Calculated properties

1. Mo on the Al sublattice at the Σ5 (310)[001] symmetric tilt GB of Cu3Au-type Al3Sc, one solute atom per 1.06 nm²: RPBE (remark: not checked against measurements) solute-induced change in the work of separation per solute atom in the Rice-Wang model, lowest-energy site on either fracture surface (negative = embrittling) 0.93 eV
2. α-cristobalite SiO2(101) with 4.9 Q3 silanols (single Si-OH) per nm², reaction O-SiMe3* + Ta(NMe2)5 → O-Ta(NMe2)4* + SiMe3(NMe2) (inhibitor's displacement; following O-H* + SiMe3(NMe2) → O-SiMe3* + HNMe2; the grafted Si is bonded to one O of the surface), 1.63 nm² cell: r2SCAN+rVV10 (remark: not checked against measurements; a lower path may exist; the saddle covers only part of the step) surface reaction barrier from the adsorbed reactant, E_act 2.86 eV, ETS relative to separated reactants 1.85 eV, reverse barrier from the adsorbed products 2.63 eV, max(Ej − Ei) over all states i and later states j of the reaction path, including the desorbed state 2.86 eV
3. hafnium diboride (#191), Ir impurity, rich limits set by the pure elements or spontaneous vacancies, ignoring other compounds: DFT (r2SCAN) (remark: not checked against measurements; may not be converged with the cell's size; this route is in doubt) activation energy for interstitial diffusion at equilibrium under Hf-rich conditions, referenced to the most stable site 9.49 eV, activation energy for interstitial diffusion at equilibrium under B-rich conditions, referenced to the most stable site 10.24 eV
4. hexagonal lanthanum oxide, Ni-on-La substitution, net spin 4 μB at charge +1 and 3 μB at charge 0: DFT (r2SCAN) (remark: the same atoms are lower as another defect) configuration coordinate displacement ΔQ for the +1/0 transition 1.94 amu^½ Å, maximum atomic displacement between charge states +1 and 0 0.10 Å
5. adsorbate-free monoclinic HfO2(-111), one impact of a neutral 50 eV Ar atom, incident at 75° from the normal, on a line that passes 1.67 Å from Hf 0.9 Å below the top and 1.94 Å from O 0.4 Å below the top, slab at 0 K, depths below the host's highest atom, negative above it: r2SCAN molecular dynamics (remark: one trajectory, not a mean) instantaneous slab kinetic energy (t = 25.9 fs) 0.01 eV, instantaneous slab kinetic energy (t = 30.1 fs) 0.00 eV, instantaneous slab kinetic energy (t = 55.3 fs) 0.23 eV, instantaneous slab kinetic energy (t = 61.4 fs) 0.53 eV, instantaneous slab kinetic energy (t = 77.2 fs) 1.53 eV, instantaneous slab kinetic energy (t = 107.4 fs) 1.30 eV
6. reaction NiCp2* → Ni(Cp)* + (Cp)* on Ni/Si-terminated NiSi(111) precovered with 1.3 (Cp) per nm², 1.54 nm² cell: harmonic transition-state theory on rev-vdW-DF2 (remark: this method missed its lab check on clean surfaces' barriers; any barrier to entering the layer is left out; the saddle is mainly another motion than the bond's breaking; may be too fast, as any rise to the separated fragments isn't counted) log10 of the probability of reaction per impinging gas molecule at 300 °C, provided the layer does not block it -1.0
7. InP (F-43m), Mn on In's site at the P core of the 30° Shockley partial, Burgers vector 1/6⟨112⟩, line along ⟨110⟩, glide plane (111), core structure: glide set, with its core atoms paired along the line, one defect per 16.7 Å of line: HSE06 on r2SCAN geometries (remark: the same calculation in r2SCAN missed its lab check in Si; includes the potential of a charged line, which depends on the cell) segregation energy to the dislocation with EF at VBM + 0.55 eV, sign chosen so that positive means attraction 0.38 eV, segregation energy to the dislocation with EF at VBM + 1.29 eV, sign chosen so that positive means attraction 0.38 eV
8. 4H-SiC(0001) surface with each topmost Si atom terminated by one H atom, etch step (*C)3Si• + NF3(g) → (*C)3SiF + NF2(g) (the dangling bond taking F from NF3), 0.98 nm² cell: r2SCAN+rVV10 (remark: on the hexagonally stacked one of this polytype's two terraces) zero-point contribution to the activation barrier measured from the adsorbed reactant -0.04 eV, zero-point vibrational energy (ZPVE) contribution to the transition state energy relative to isolated reactants -0.03 eV, ZPE correction to E_ads (before reaction) 0.01 eV, ZPE correction to the reaction energy (separated reactants → separated products) -0.02 eV
9. a Si dangling bond (backed by two N and one O) near the interface of Si2N2O on Si(001), 3.5 Å into the amorphous Si2N2O from interface 1, total charge 0, reaction: Si• + HF → Si-F + H: HISS (remark: one path at one site in one model; an end point may not be fully relaxed; not checked against measurements) reaction energy from isolated reactants to isolated products -0.80 eV
10. fluorine-covered rutile GeO2(110) carrying 5.6 terminally bound and 5.6 bridge-bonded F per nm², onto which 7.5 HF per nm² have been adsorbed, removal of one surface atom as H2O(g), 1.07 nm² cell: RPBE//r2SCAN+rVV10 (remark: not checked against measurements; a rebuilt layer, which a real surface needn't reach; an upper bound; sensitive to the slab's thickness) lowest removal energy found among the sites, with any ligands supplied by the surface 0.69 eV
11. surface step SiH3CH3* → SiH2CH3* + H* on the Ni termination of δ-Ni2Si(100) (cell axes b < a < c) covered beforehand with 2.9 PF3 per nm², 1.05 nm² cell: rev-vdW-DF2 (remark: this method missed its lab check on clean surfaces' barriers; the layer rearranges into a higher form than its reference, and a lower one may exist) reverse activation energy relative to the separately adsorbed products 0.71 eV, apparent activation barrier, referenced to the gas-phase reactant -1.37 eV, transition-state destabilization relative to the clean surface, both energies referenced to the gas (positive = less stable) 0.24 eV
12. HF/H3PO4 attack on the Si–N bond of Si(OSiH3)2(NH2)–NHSiH3 (SiON cluster model) in water, 3 further explicit waters, etchant at 1 mol/L, its parts already together, associative path: r2SCAN-D4/SMD//B3LYP-D4 (remark: this method missed its lab check; the change with temperature is unreliable; probably overstates the barrier, as another protonated group would leave first; ωB97M-V's Si-N barriers are far below those from measured etch rates) common logarithm of the transition-state theory (TST) rate per bond per second with 1 molar pre-associated etchant at 80 °C 2.6, common logarithm of the transition-state theory (TST) rate per bond per second with 1 molar pre-associated etchant at 160 °C 4.7
13. Al7BN8 (Cm), Ba on B's site, an ordered alloy: hybrid DFT (HSE06) (remark: not converged with the cell's size; not checked against measurements) zero-phonon transition energy for electron capture by the q = 0 defect 4.23 eV, reorganization energy for electron capture by the q = 0 defect 0.87 eV, average phonon energy ⟨ħω⟩ for electron trapping at a defect of charge 0 78 meV, S (Huang–Rhys, lower bound) for e⁻ capture at q = 0 11.2, classical electron capture barrier for charge state 0 3.25 eV, vertical emission energy for radiative electron capture by the 0 state 3.36 eV
14. amorphous indium gallium zinc oxide with an atomic ratio of In:Ga:Zn = 4:1:1, O atom (bonded to 5 In at 2.19 to 2.41 Å), defect-free, quenched sample 6: r2SCAN with semicore states (remark: such values missed their lab check; a learned potential made the glass) ¹⁷O quadrupolar coupling constant C_Q 2.32 MHz
15. rutile TiO2 (P42/mnm), Os on Ti's site, net spin 2 μB at charge 0 and 1 μB at charge -1: DD-r2SCAN (remark: the carrier changes its orbital on the way; depends on the cell's size; the host also self-traps holes; such barriers missed their lab check, and real ones can be far lower) classical activation energy for hole capture at charge -1, from the CC diagram 1.91 eV, Marcus barrier for hole capture in charge state -1 2.03 eV
16. gaseous Al(iPr)2, name: diisopropylaluminium: binary-encounter-Bethe (BEB) theory on G0W0 levels//ωB97X-D3(BJ) (remark: not checked against measurements) energy of the electron-impact ionisation cross-section maximum 66 eV
17. tetragonal strontium titanate (#140), Ag-on-Ti substitution, charge -2, spin 1/2, about Ci symmetry, nucleus: Ti with 6 O at 1.80 to 2.02 Å, 3.89 Å from the atom with the most spin, mean of 2 alike: DD-PBE0 on HSE06 geometries (remark: not checked against measurements; some of the distortion may be the host's own) ⁴⁷Ti quadrupolar coupling constant -31.0 MHz
18. amorphous Ta2O5 with 4.7 OH groups/nm², Br atom (bonded to Ta of the surface; accepting an H bond from O) of reacted HBr (split into Br (on Ta) and H (on O)), coverage 0.79 per nm²: HSE06 ΔSCF on r2SCAN+rVV10 geometries (remark: its lab check passed, but had no case like this; one small patch, and a learned potential made the glass; the surface is metastable, as it has a lower form; other products may be lower) Br 3d5/2 binding energy (referenced to the vacuum level of the adsorbate-free surface, calibrated to one measured line) 73.18 eV
19. hydrogen interstitial (H_i) in a-In-Ga-Zn-O with In:Ga:Zn = 5:1:6: r2SCAN + transition-state theory (remark: a learned potential made the glass; the activation energy is too high, to judge by measurements) σ(Ea) of the defect diffusivity across samples, q = +1, T = 100–400 °C 0.14 eV
20. amorphous In-Ga-Zn oxide (In:Ga:Zn = 1:3:2), O atom (bonded to 1 In and 3 Zn; 2.70 Å from the defect) at an O vacancy with one H 3.6 Å away (charge -1; as H on metal; the missing O was bonded to 1 Ga and 3 Zn; the metals nearest to the vacant site are Zn at 1.2 Å, Ga at 1.6 Å, Zn at 2.4 Å, Ga at 3.0 Å and Ga at 3.5 Å): DFT (r2SCAN) (remark: such values missed their lab check; a learned potential made the glass; metals trap two of the electrons, and in HSE06 such forms are almost never as stable as charge +1) ¹⁷O quadrupolar coupling constant C_Q -1.85 MHz, asymmetry ηQ of the quadrupole coupling tensor 0.70
21. short-circuited TiN(111)/Hf0.5Zr0.5O2(001)/TiN(111) capacitor with a polar Pca2_1 film and Ti-terminated electrodes, 8 cation planes thick, ordered alloy, rock-salt TiN strained to fit the film, abrupt single-domain model, polarization counted from cubic fluorite, with 1/2 O removed and 1/2 F added for each outermost cation at its top interface, at the top electrode: spin-polarized r2SCAN+rVV10 on geometries relaxed without spin (remark: the same calculation in r2SCAN+rVV10 missed its lab check; includes any change in the interface's bonding) ferroelectric modulation of the electron barrier height (polarisation away from minus towards the electrode) 0.16 eV
22. diamond-cubic Ge (Fd-3m), C on Ge's site next to a vacancy of Ge, at the measured lattice, charge -3, spin 1/2, about Cs symmetry, nucleus: Ge with 4 Ge at 2.44 to 2.48 Å, 3.55 Å from the atom with the most spin: hybrid DFT (HSE06) (remark: the isotropic part lacks core polarization) principal HFCC A(⁷³Ge), smallest in magnitude -10.7 MHz, ⁷³Ge A-tensor principal component (second largest in magnitude) -10.9 MHz, ⁷³Ge principal hyperfine coupling constant (largest in magnitude) -18.5 MHz
23. amorphous indium zinc oxide with an atomic In:Zn ratio of 1:1, O atom (bonded to 2 In and 2 Zn at 1.96 to 2.23 Å), defect-free, quenched sample 6: r2SCAN with semicore states (remark: such values missed their lab check; a learned potential made the glass; the sign means little, as η is near 1) ¹⁷O quadrupolar coupling constant C_Q 1.71 MHz
24. pristine (0001) facet of β-phase Si3N4, Cl atom (bonded to Si of the surface; one of 2 alike) of reacted Si2Cl6 (split into Cl4Si2 (on N and Si) and 2 × Cl (on Si)), coverage 0.67 per nm²: r2SCAN on r2SCAN+rVV10 geometries (remark: the surface is metastable, as it has a lower form; other products may be lower) initial-state Bader charge of Cl (no core hole) -0.75 e, Bader charge on core-ionised Cl, counting the hole's positive charge 0.02 e, Bader electrons gained by the adsorbate upon core-hole creation (overestimates the charge transfer) 0.20, spread of the Cl 2p3/2 initial-state shifts across like atoms (highest minus lowest) 0.06 eV
25. Ir(C2H4)2Cp adsorbed on Ir(111) precovered with 5.0 O per nm², 1.61 nm² cell: RPBE//rev-vdW-DF2 (remark: the same calculation in rev-vdW-DF2 missed its lab check on clean surfaces) formation energy (against Ir(C2H4)2Cp(g)) 0.26 eV, change in adsorption energy relative to the clean surface (positive = weaker binding) -0.07 eV
26. the reactant complex of the gas-phase ligand exchange Ti(N(CH3)2)2Cl2 + BH3 → TiH(N(CH3)2)Cl2 + BH2N(CH3)2, singlet: PBE0-D3(BJ)//ωB97X-D3(BJ) (remark: not checked against measurements) H(298 K) − ΣH(free reactants, 298 K) -72.2 kJ mol⁻¹
27. C (Fd-3m), Mn on C's site, net spin 1 μB at charge 0 and 0 μB at charge -1: hybrid DFT (HSE06) (remark: such energies were too low in their lab check) vertical emission energy for radiative electron capture at charge state 0 2.18 eV, vertical optical transition energy for electron ionization at q = -1 2.25 eV, vertical PL energy, valence band hole captured by the defect at q = -1 3.05 eV, vertical absorption energy for exciting a valence band electron to the defect at charge 0 3.11 eV
28. In_1 on Mo(211): transition-state theory on PBEsol with r2SCAN+rVV10's prefactor (remark: the same calculation in r2SCAN+rVV10 missed its lab check on barriers; the prefactor is assumed, and may be tenfold off) site-exchange rate per path with a top-layer atom, 25 °C 2.4e-16 s⁻¹, site-exchange rate per path with a top-layer atom, 100 °C 9.6e-11 s⁻¹, site-exchange rate per path with a top-layer atom, 250 °C 0.00023 s⁻¹, site-exchange rate per path with a top-layer atom, 400 °C 0.80 s⁻¹
29. corundum (alumina), Mo-on-Al substitution, charge +1, spin 1, about C1 symmetry, nucleus: Al with 6 O at 1.83 to 1.99 Å, 3.54 Å from the atom with the most spin, mean of 2 alike: hybrid DFT (HSE06) (remark: the isotropic part lacks core polarization) smallest-magnitude principal value of the ²⁷Al hyperfine tensor 5.21 MHz, intermediate-magnitude principal value of the ²⁷Al hyperfine tensor 5.30 MHz, principal ²⁷Al hyperfine coupling of largest magnitude 7.72 MHz
30. Nb_1 on Os(0001): r2SCAN+rVV10 (remark: this method missed its lab check on barriers) lowest hopping diffusion barrier 0.535 eV
31. aqueous Si–N cleavage of the Si(OH)3-NHSi(OH)3 cluster model of SiN_x with water as the reactant and NH3 as the promoter, 3 further explicit waters, etchant at 1 mol/L, associative path: LC-ωPBE-D3(BJ)/SMD//B3LYP-D4 (remark: this method missed its lab check; ωB97M-V's Si-N barriers are far below those from measured etch rates) ΔG‡ at 25 °C (maximum rise in G from the reactants or any prior minimum) 54.8 kJ mol⁻¹, log10 of the reaction rate per bond in 1/s from the Eyring equation at 25 °C with 1 M etchant 3.2
32. InAl3P4 (P-43m), Ca on In's site, an ordered alloy: r2SCAN with HSE06 band edges (remark: a further charge may be stable; this method missed its lab check) maximum stable charge state, q_max 0.00 e, minimum stable charge q_min -1 e